Computed values

| Crystal | Space group | Functional | Result | measured |
|---|---|---|---|---|
| orthorhombic CaEuO6Ti2 | Cmmm | r2SCAN meta-GGA | crystal density 5.53 g/cc; E_hull (compound itself excluded from the hull) 21 meV/atom; E_coh 6.50 eV per atom; DOS at E_F 0.52 per eV per atom | - |
| monoclinic Au4CuS3Tl | Cc | r²SCAN+rVV10 | crystal density 10.06 g/cc; E_coh 3.59 eV per atom | - |
| orthorhombic GeIrZn | Pnma | r2SCAN meta-GGA | crystal density 12.40 g/cc; E_coh 4.37 eV per atom; DOS at E_F 0.195 per eV per atom | - |
| cubic BF4Rb | F-43m | r2SCAN meta-GGA | crystal density 2.88 g/cc; E_hull (compound itself excluded from the hull) 35 meV/atom; E_coh 4.96 eV per atom | - |
| monoclinic Na3O3RbSn | P2_1 | r2SCAN meta-GGA | crystal density 3.18 g/cc; E_hull (compound itself excluded from the hull) 43 meV/atom; E_coh 3.44 eV per atom | - |
| monoclinic IrSSi | P2_1/c | r2SCAN meta-GGA | crystal density 8.76 g/cc; E_coh 5.64 eV per atom | - |
| trigonal Br2Gd2P | P-3m1 | r²SCAN+rVV10 | crystal density 6.06 g/cc; E_coh 5.01 eV per atom; DOS at E_F 0.31 per eV per atom | - |
| hexagonal NaSe2Ta | P6_3/mmc | r2SCAN meta-GGA | crystal density 7.45 g/cc; E_hull (compound itself excluded from the hull) -10 meV/atom; E_coh 4.62 eV per atom | - |
| KBaRuH7 | P-421m | DFT (PBEsol) | crystal density 3.43 g/cc | - |
| hexagonal Cl3La | P6_3/mmc | r²SCAN+rVV10 | crystal density 3.13 g/cc; E_hull (compound itself excluded from the hull) 228 meV/atom; E_coh 4.68 eV per atom | Cl3La (P63/m): density 3.86 g/cm³ (single crystal), cohesive energy 4.84 eV per atom (heats of formation) |
| tetragonal ordered K0.5Li0.5F | P4/mmm | r2SCAN meta-GGA | crystal density 2.49 g/cc; E_hull (compound itself excluded from the hull) 123 meV/atom; E_coh 3.97 eV per atom | - |
| tetragonal Nb5Si3 | I4/mcm | DFT (PBE) | crystal density 7.07 g/cc; E_hull (compound itself excluded from the hull) 34 meV/atom; E_coh 6.73 eV per atom; DOS at E_F 0.50 per eV per atom | density 7.19 g/cm³ (β, X-ray) |
| tetragonal Cu2O4Zn | I4_1/amd | r2SCAN meta-GGA | crystal density 5.57 g/cc; E_hull (compound itself excluded from the hull) 36 meV/atom; E_coh 3.84 eV per atom | - |
| TlTaSe3 | Cmc21 | r²SCAN+rVV10 | crystal density 7.73 g/cc; E_hull (compound itself excluded from the hull) 41 meV/atom; E_coh 4.48 eV per atom; DOS at E_F 0.12 per eV per atom | - |
| HfF4 | Pnma | r2SCAN meta-GGA | crystal density 6.82 g/cc; E_hull (compound itself excluded from the hull) 48 meV/atom; E_coh 6.00 eV per atom | HfF4 (C2/c): cohesive energy 5.97 eV per atom (heats of formation); HfF4 (monoclinic, C2/c): density 7.13 g/cm³ |
| MnF2 | I4/m | r²SCAN+U | crystal density 3.10 g/cc; E_hull (compound itself excluded from the hull) 58 meV/atom | MnF2 (P42/mnm): density 3.98 g/cm³ (given as specific gravity) |
| cubic AgCMn3 | Pm-3m | r2SCAN meta-GGA | crystal density 7.01 g/cc; E_hull (compound itself excluded from the hull) 22 meV/atom; E_coh 4.07 eV per atom; DOS at E_F 0.31 per eV per atom | - |
| cubic FeMoO6Sr2 | Fm-3m | r2SCAN meta-GGA | crystal density 5.72 g/cc; E_hull (compound itself excluded from the hull) -5 meV/atom; E_coh 5.68 eV per atom; DOS at E_F 0.16 per eV per atom | FeMoO6Sr2 (double perovskite, P4/mmm): density 5714 kg/m³ |
| monoclinic B4La2Ni5 | C2/m | DFT (PBE) | crystal density 7.19 g/cc; E_hull (compound itself excluded from the hull) 37 meV/atom; E_coh 5.64 eV per atom; DOS at E_F 0.53 per eV per atom | - |
| orthorhombic BeO3Ti | Fddd | r2SCAN meta-GGA | crystal density 3.78 g/cc; E_hull (compound itself excluded from the hull) 140 meV/atom; E_coh 6.45 eV per atom | - |
| orthorhombic ordered Mg0.5Zn0.5S | Pna2_1 | DFT (PBE) | crystal density 2.95 g/cc; E_hull (compound itself excluded from the hull) 12 meV/atom; E_coh 3.30 eV per atom | - |
| LiRhF6 | R-3 | DFT (PBE) | crystal density 3.40 g/cc; E_hull (compound itself excluded from the hull) -28 meV/atom; E_coh 3.62 eV per atom; DOS at E_F 1.05 per eV per atom | - |
| cubic ordered Zr0.5Ti0.5Hg0.5Zn0.5 | F-43m | r2SCAN meta-GGA | crystal density 9.04 g/cc; E_hull (compound itself excluded from the hull) 116 meV/atom; E_coh 3.22 eV per atom; DOS at E_F 0.20 per eV per atom | - |
| BiGaO3 | Cm | r²SCAN+rVV10 | crystal density 8.49 g/cc; E_coh 4.57 eV per atom | - |
| cubic AuBiCa2 | Fm-3m | r2SCAN meta-GGA | crystal density 7.42 g/cc; E_hull (compound itself excluded from the hull) 3 meV/atom; E_coh 3.40 eV per atom; DOS at E_F 0.00 per eV per atom | - |
| HfS2 | P63mc | DFT (PBE) | crystal density 5.02 g/cc; E_hull (compound itself excluded from the hull) -84 meV/atom; E_coh 5.75 eV per atom | HfS2 (hexagonal, P-3m1): density 6.03 g/cm³ (theoretical density) |
| cubic Ba2H6Ru | Fm-3m | r2SCAN meta-GGA | crystal density 4.89 g/cc; E_hull (compound itself excluded from the hull) -191 meV/atom; E_coh 3.38 eV per atom | - |
| cubic BSnTi3 | Pm-3m | DFT (PBE) | crystal density 5.63 g/cc; E_hull (compound itself excluded from the hull) 53 meV/atom; E_coh 5.54 eV per atom; DOS at E_F 0.70 per eV per atom | - |
| Y2FeIr3 | P63/mmc | r2SCAN meta-GGA | crystal density 12.78 g/cc; E_coh 6.46 eV per atom; DOS at E_F 0.603 per eV per atom | - |
| monoclinic CoTaTe2 | P2_1/c | DFT (PBE) | crystal density 8.38 g/cc; E_hull (compound itself excluded from the hull) 9 meV/atom; E_coh 4.82 eV per atom; DOS at E_F 0.50 per eV per atom | - |
| SiHS | R-3 | r2SCAN meta-GGA | crystal density 1.33 g/cc; E_coh 3.67 eV per atom | - |
| orthorhombic B4IrPtV4 | Immm | r2SCAN meta-GGA | crystal density 10.28 g/cc; E_hull (compound itself excluded from the hull) 70 meV/atom; E_coh 6.35 eV per atom; DOS at E_F 0.71 per eV per atom | - |